At the harmonic transition-state theory on rev-vdW-DF2 level, bond cleavage in CH3OH* yielding CH2OH* and H* on the (111) facet of Ir after preadsorption of 1.9 C5H4Et per nm² (1.61 nm² cell) (remark: this method missed its lab check on clean surfaces' barriers) shows a log10 of the forward rate constant in s⁻¹ (200 °C) of 5.3, a log10 of the forward rate constant in s⁻¹ (300 °C) of 6.5, a log10 of the forward rate constant in s⁻¹ (400 °C) of 7.3 and a log10 of the backward rate constant in s⁻¹ (300 °C, per site at unit coverages) of 7.2. According to r2SCAN, a Ga atom (bonded to 4 O; 3.53 Å from the defect) at an O vacancy (charge 0; the missing O was bonded to 2 Ga and 1 Zn; nearest metals Ga at 1.5 Å, Ga at 1.6 Å, Zn at 1.9 Å, Ga at 3.5 Å and Zn at 3.5 Å) in a-InGaZnO (In:Ga:Zn = 1:3:2) (remark: not checked against measurements; a learned potential made the glass; with the core hole its sign may differ) has an initial-state Ga 1s binding-energy shift (relative to its element's mean in the defect-free film) of 0.03 eV and an initial-state Ga 1s binding-energy shift (relative to the same atom without the defect) of 0.03 eV. At the LDA level, a bilayer of GaSe-type Ga2SeTe (Se-Ga-Ga-Te from the bottom) on SnSe2 in AbC AccA stacking (sites lettered from the bottom, anions in capitals, strained to a common lattice) (remark: not checked against measurements; rough, as the gap is nearly or fully closed) shows a valence band maximum relative to the vacuum above of -5.007 eV and a conduction band minimum relative to the vacuum above of -4.980 eV. At the DD-r2SCAN level, the Sr-Nb pair (SrZr–NbZr) in monoclinic ZrO2 in P21/c (in its lowest form at each charge) (remark: not checked against measurements) shows a lowest principal value of the elastic dipole (positive if it expands the crystal) (charge -1, Fermi level at the valence band top) of 7.4 eV, a middle principal value of the elastic dipole (positive if it expands the crystal) (charge -1, Fermi level at the valence band top) of 10.4 eV and a highest principal value of the elastic dipole (positive if it expands the crystal) (charge -1, Fermi level at the valence band top) of 17.8 eV. According to r2SCAN on HSE06 geometries, C on O's site next to Sn on Ga's site in beta-Ga2O3 in C2/m (charge 0, spin 1/2, on the Ga site with 6 O at a mean 2.00 Å and the O site with 3 Ga at a mean 1.87 Å, about Cs symmetry, nucleus: O with 3 Ga at 1.84 to 1.96 Å, 2.75 Å from the atom with the most spin) (remark: this charge is never the stable one) has a quadrupole coupling eQVzz/h of ¹⁷O of 6.21 MHz and a net spin on the atom (in its Voronoi cell) of 0.054 electrons. At the ωB97M-V//ωB97X-D3(BJ) level, gaseous MgCp(OtBu) (name: (tert-butoxo)(cyclopentadienyl)magnesium) (remark: not checked against measurements) shows a vertical ionization energy of 8.78 eV and an adiabatic ionization energy of 8.38 eV. At the ωB97M-V/SMD//B3LYP-D4 level, the first transition state in the aqueous cleavage of the Si-O bond of Si(CH3)(OH)2-OSi(OH)3 (a cluster model of a low-k organosilicate) by F⁻ with NH4⁺ (3 further explicit waters, etchant at 1 mol/L, its parts already together, associative path; at this point: Si-F forms) shows a Si-O Wiberg bond order (bond to the leaving group) of 0.64, an intrinsic atomic orbital charge on the central Si of 1.81 e, an intrinsic atomic orbital charge on the leaving O of -1.03 e and a Si-F Wiberg bond order (forming bond) of 0.23. According to PBEsol on HSE06 geometries, the Ta-Sc pair (TaHf–ScHf) in ferroelectric orthorhombic HfO2 (charge -1, spin 1/2, about C1 symmetry, nucleus: Sc with 7 O at 2.12 to 2.34 Å, part of the defect, 3.67 Å from the atom with the most spin) (remark: not checked against measurements; the electron may be partly the host's own) has a quadrupole coupling eQVzz/h of ⁴⁵Sc of 10.8 MHz. According to r2SCAN molecular dynamics, one impact of a neutral 25 eV F atom on isolated h-BN monolayer (incident along the normal, aimed at a point 0.1 Å from the highest B atom, on a line that passes 0.10 Å from B at the top and 1.38 Å from N at the top, slab at 0 K, depths below the host's highest atom, negative above it) (remark: one trajectory, not a mean) has a kinetic energy of the slab (at 49.4 fs) of 7.47 eV, a kinetic energy of the slab (at 73 fs) of 8.41 eV, a kinetic energy of the slab (at 96.9 fs) of 5.85 eV, a kinetic energy of the slab (at 138.8 fs) of 6.70 eV and a kinetic energy of the slab (at 590.2 fs) of 6.44 eV. At the r2SCAN+rVV10 on rescaled rev-vdW-DF2 geometries level, TiN(100) with one Ti at 2.2 Å depth replaced by Sb (remark: the same calculation in rev-vdW-DF2 missed its lab check on pure metals; run without spin, though it may be magnetic) shows a substitution energy (Sb taken from gaseous SbH3 minus 3/2 H2, Ti returned to solid Ti) of 7.47 eV and a segregation energy (from the like site 4.2 Å deep, negative if this site is favored) of 0.31 eV. At the r2SCAN on r2SCAN+rVV10 geometries level, a free-standing (111) film of 5 cation layers cut from polar orthorhombic (Pca21) Hf0.5Zr0.5O2 (polar axis c, Hf and Zr in alternate planes, with 2 × (F⁻ added on the positive face and O replaced by F on the negative face) per 45 Å² cell) (remark: not checked against measurements; includes the effect of the field from its faces' net charge) shows an excess energy per surface area (mean of both faces, relative to the crystal and free HF and H2O at 0 K) of 0.391 J/m² and an energy relative to the bulk monoclinic (P21/c) phase and free HF and H2O at 0 K of 165.4 meV per cation. At the r2SCAN level, an In atom (with a share of the trapped electrons; neighbours O at 2.13, 2.17, 2.27 and 2.36 Å; nearest metal Zn at 2.61 Å; 5.11 Å from the defect) at an O vacancy holding one H (charge -1; as H on metal; the missing O was bonded to 1 Ga and 2 Zn; nearest metals Ga at 1.8 Å, Zn at 1.9 Å, Zn at 2.5 Å, Ga at 2.9 Å and Zn at 3.4 Å) in a-InGaZnO (In:Ga:Zn = 1:3:6) (remark: a learned potential made the glass; it may ionize in a larger cell; metals trap two of the electrons, and in HSE06 such forms are almost never as stable as charge +1) shows a gain of s electrons in the atom's sphere (relative to the same atom without the defect) of 0.20. According to RPBE//rev-vdW-DF2, Al(C2H5)3* + CuI* → Al(C2H5)3I* + Cu* on Al/Cu-terminated η2-CuAl(001) (b < c < a setting) (remark: only an estimate, as no saddle converged) has an activation barrier from the separately adsorbed reactants of 0.74 eV. At the r2SCAN level, Si diffusion via vacancies in AlRh in Pm-3m (starting from Si on Rh's site and a vacancy of Rh, whose lowest pair has Si moved to Al's site) shows a Bader charge of Si (at the transition state) of 1.01 e, a magnetic moment of Si (at the transition state) of 0 μB, a relaxation volume (at the transition state) of 6.8 Å³, a shortest Si-Rh distance (at the transition state) of 2.16 Å and a shortest Si-Al distance (at the transition state) of 2.63 Å. At the HSE06-D3(BJ)//r2SCAN+rVV10 with a CCSD(T) cluster correction level, the reaction O-H* + AlMe3 → O-AlMe2* + CH4 (first ligand exchange) on Si(111), with one OH on each top Si atom (1.15 nm² cell) (remark: not checked against measurements) shows an adsorption energy before reaction (negative if bound) of -1.17 eV, a reaction energy (from the separated reactants to the separated products) of -2.48 eV and a reaction energy (from the separated reactants to the adsorbed products, before desorption) of -2.24 eV. At the level of a collision-limit estimate on CCSD(T)//PBE0-D3(BJ), the gas-phase reaction VBr2 → VBr + Br (remark: not checked against measurements; the program warned about an electronic state; a large T1 diagnostic) shows a log10 of an upper bound on the high-pressure rate constant in s⁻¹ (200 °C) of -29.2, a log10 of an upper bound on the high-pressure rate constant in s⁻¹ (300 °C) of -21.2 and a log10 of an upper bound on the high-pressure rate constant in s⁻¹ (400 °C) of -15.5.